Simulation summary

We ran PBEsol on the (110) surface of PdCuZnAl (space group P4mm) (12.9 Å film) and found that its surface energy is 1.34 J/m².
When a neutral iridium-site vacancy (VIr) (next to 12 Ir) in ZrIr₇ (space group Fm3̄m) (32-atom host supercell) is calculated with HSE06, the density of states within about 0.4 eV of the Fermi level is 0.500 states/eV per atom.